Computed values

Compound & System & Method & Remark & Result \\
\hline
amorphous HfO2 with 6.7 OH per nm² & surface O atom (bonded to 2 H and Hf; donating an H bond to O; 3.0 Å below the adsorbate-free surface's top heavy atom) beside reacted SiBr4 (split into Br3Si (on O) and Br (on Hf)), coverage 0.84 per nm² & HSE06 ΔSCF on r²SCAN+rVV10 geometries & its lab check passed, but had no case like this; one small patch, and a learned potential made the glass; other products may be lower & EB(O 1s) (adsorbate-free surface E_vac = 0, calibrated to one experimental line) 537.39 eV; O 1s core-level shift with respect to the substrate line 3.04 eV \\
α-cristobalite SiO2(101) surface with 4.9 single silanol groups per nm² & O atom (in ClHOSb; bonded to H and Sb; accepting an H bond from O, donating an H bond to O) of the adsorbed product of the step O-SbCl2* + H2O → O-SbCl(OH)* + HCl (earlier: SbCl3 binds at O-H and loses Cl as HCl), θ = 0.61 nm⁻² & r²SCAN ΔSCF on r²SCAN+rVV10 geometries & its lab check passed, but had no case like this; the product may have lower forms; less sure, as electrons probably drifted into a level that the hole pulls down & EB(O 1s) (adsorbate-free surface E_vac = 0, calibrated to one experimental line) 537.91 eV; O 1s core-level shift with respect to the substrate line -0.06 eV; relaxation contribution to the O 1s chemical shift with respect to the substrate peak -0.27 eV \\